DFT results

Q: What does DFT (r2SCAN) give for Cu4 Mg1 Pd7 (No. 2)?
A: The plasma frequency is 4.15 eV, the √⟨v_F²⟩ is 4.96 ×10⁵ m/s, the ρλ is 16.2 ×10⁻¹⁶ Ω m², the plasma frequency along the direction where it is lowest is 3.54 eV, the ωp,max is 4.79 eV and the resistivity × MFP along the best axis is 13.2 ×10⁻¹⁶ Ω m².

Task: estimate the hybrid DFT (HSE06) result for As2 Ba1 Cu4 (No. 166).
Answer: calculated band gap 0.00 eV

Task: estimate the DFT (r2SCAN) result for Pd3GaSn2 (Cmcm).
Answer: E_f -0.50 eV/atom

Q: What does r2SCAN+rVV10 shifted to the HSE06 gap give for C9H14AgN3O5 (P-1)?
A: The long-wavelength refractive index is 1.77, the electronic part of the relative permittivity (εel) is 3.15, the real refractive index (589 nm) is 1.85, the birefringence Δn at long wavelengths is 0.311, the birefringence (λ = 589 nm) is 0.397 and the direct-transition absorption onset at α = 1 × 10⁴ cm⁻¹ is 2.40 eV.

Q: What does hybrid DFT (HSE06) give for H7 Rb3 Si1 (No. 127)?
A: The calculated smallest direct band-gap energy Eg,dir is 4.17 eV and the calculated band gap with SOC is 3.88 eV.

Q: What does DFT (r2SCAN) give for Al4 Ga1 Mo1 (No. 182)?
A: The Al 3p PDOS per atom integrated over occupied states is 2.0 and the occupied Al 3p band centre relative to EF is -4.49 eV.

Q: What does r2SCAN+rVV10 shifted to the HSE06 gap give for Fr2 K1 Ta1 Te4 (No. 121)?
A: The calculated absorption onset energy minus bandgap is 0.02 eV, the direct-transition absorption onset at α = 10 × 10⁴ cm⁻¹ is 2.56 eV, the α_direct at λ = 589 nm is 0.00 per μm and the ideal solar cell efficiency η (thickness L = 0.5 μm, direct absorption) is 19.7 %.

Task: estimate the DFT (r2SCAN) result for B2 Fe3 Sc1 (No. 191).
Answer: nearest-neighbour bond length d(Fe–B) 2.11 angstrom and nearest-neighbour bond length d(Sc–B) 2.79 angstrom

Task: estimate the r2SCAN shifted to the HSE06 gap result for Ca2YNbO6 (P21/c).
Answer: n(589 nm) at 54° from c 2.04, refractive index n along [010] at λ = 589 nm 2.07 and n(589 nm) at 19° from the a axis 2.07

Q: What does r2SCAN+rVV10 give for Ba6IrO2 (C2/c)?
A: The (ρλ)_max (worst transport axis) is 91.4 ×10⁻¹⁶ Ω m² and the spin polarization of the current is 8 %.

Q: What does DFT (r2SCAN) give for BaSrBi2O6 (P21)?
A: The elastic stiffness constant C44 is 54.2 GPa, the elastic stiffness constant C55 is 46.3 GPa, the elastic stiffness constant C66 is 62.4 GPa, the elastic stiffness constant C15 is -1.6 GPa, the elastic stiffness constant C25 is -5.2 GPa and the elastic stiffness constant C35 is 7.8 GPa.

Q: What does DFT (r2SCAN) give for the 193Ir Mössbauer effect in B2 Ca1 Ir3 (No. 191)?
A: The Ir isomer shift relative to Ir metal is -0.17 mm/s.

Q: What does r2SCAN+U give for FrCoAlF6 (Imma)?
A: The Co 3d PDOS per atom integrated over occupied states is 7.1, the mean energy of the filled cobalt 3d states measured from the valence band edge is -2.10 eV, the Al 3p PDOS per atom integrated over occupied states is 0.5, the mean energy of the filled aluminum 3p states measured from the valence band edge is -5.89 eV, the F 2p PDOS per atom integrated over occupied states is 5.7 and the mean energy of the filled fluorine 2p states measured from the valence band edge is -4.23 eV.

Task: estimate the r2SCAN+U result for Cu1 Ir1 La2 O6 (No. 12).
Answer: electric field gradient Vzz at La 13.0 ×10²¹ V/m², electric field gradient asymmetry η at the lanthanum nucleus 0.74, La quadrupolar coupling magnitude 64.8 MHz, highest La NQR frequency 13.1 MHz, electric field gradient Vzz at Cu -15.5 ×10²¹ V/m² and electric field gradient asymmetry η at the copper nucleus 0.07

Q: What does r2SCAN+U+rVV10 give for I8 Li3 Mn1 Na3 (No. 166)?
A: The average spin moment ms per Mn site including the moments it induces is 5 μ_B.

Task: estimate the r2SCAN+U result for BaCaCoF6 (P-31c).
Answer: μ_Co 2.65 μ_B